DFT results

r2SCAN+rVV10 gives a Cu-for-Al substitution in ordered Ga0.5Al0.5Sb [P-4m2, #115] (ordered alloy) (remark: this charge state isn't settled) a Bader charge of the Cu atom in charge state 0 of -0.01 e. r²SCAN predicts that a Cu-for-Mg substitution in ordered Mg0.25Zn0.75Se [P-43m, #215] (ordered alloy) has a Bader charge of the Cu atom in charge state +1 of 0.60 e, a Bader charge of the Cu atom in charge state 0 of 0.58 e and a Bader charge of the Cu atom in charge state -1 of 0.40 e. r2SCAN+rVV10 predicts that a Cu-for-Cd substitution in ordered Mg0.75Cd0.25Te [P-43m, #215] (ordered alloy) has a Bader charge of the Cu atom in charge state +1 of 0.36 e, a Bader charge of the Cu atom in charge state 0 of 0.36 e and a Bader charge of the Cu atom in charge state -1 of 0.25 e.